Within r²SCAN molecular dynamics, the recoil ejection of Si(OH)2 from the surface of amorphous SiO2 with OSiMe3 and OH coverages of 2.1 and 2.1 nm⁻² respectively (simulated at 0 K in a 1.45 nm² cell, one trajectory: Si(OH)2 (2 Si-O bonds to the surface, Si 4.83 Å below the highest atom) kicked as a whole along the outward normal with 17.43 eV, the departing fragment being the kicked atoms plus any ligands held on them, less any that have broken away) (remark: may be off, as the trajectory didn't conserve energy well; a learned potential made the glass) is found to have a rise of the leaving fragment at t = 7.37 fs of 0.53 Å, a rise of the leaving fragment at t = 14.98 fs of 1.02 Å, a rise of the leaving fragment at t = 24.79 fs of 1.55 Å, a rise of the leaving fragment at t = 35.83 fs of 2.02 Å, a rise of the leaving fragment at t = 49.29 fs of 2.52 Å and a rise of the leaving fragment at t = 65.87 fs of 3.01 Å.
The recoil ejection of Hf from the surface of reconstructed bare monoclinic HfO2(001) with O then replaced by S at 8.5 per nm² (kick along the outward normal to the Hf atom, which has 2 Hf-O and 4 Hf-S bonds to the surface and lies 1.38 Å below the highest atom, 1.06 nm² cell at 0 K, one trajectory after a recoil of 14.1 eV, the departing fragment being the kicked atoms with any ligands that hung on them, less any that have broken away) was studied in r²SCAN molecular dynamics (remark: may be off, as the trajectory didn't conserve energy well), where its rise of the leaving fragment at t = 123.25 fs equals 3.50 Å, its rise of the leaving fragment at t = 153.25 fs equals 4.01 Å, its rise of the leaving fragment at t = 204.25 fs equals 4.50 Å and its rise of the leaving fragment at t = 303.25 fs equals 5.01 Å.
The recoil ejection of SiO2(OH)2 from the surface of Si0.5Ge0.5(100)-(2×1), with one H on each dimer atom, then modified (added O: 13.1 per nm²) (kick along the outward normal to the group SiO2(OH)2 as a whole with ligands that it shared with its neighbours, which has 1 O-Ge and 1 O-Si bonds to the surface and whose Si lies 1.80 Å below the highest atom, 1.22 nm² cell at 0 K, one trajectory after a recoil of 12.43 eV, the departing fragment being the kicked atoms with any ligands that hung on them, less any that have broken away) was studied in r²SCAN molecular dynamics (remark: may be off, as the trajectory didn't conserve energy well), where its rise of the leaving fragment at t = 11.8 fs equals 0.57 Å, its rise of the leaving fragment at t = 23.8 fs equals 1.04 Å, its rise of the leaving fragment at t = 40.3 fs equals 1.51 Å, its rise of the leaving fragment at t = 65.54 fs equals 2.00 Å, its rise of the leaving fragment at t = 112.96 fs equals 2.50 Å and its rise of the leaving fragment at t = 164.82 fs equals 3.34 Å.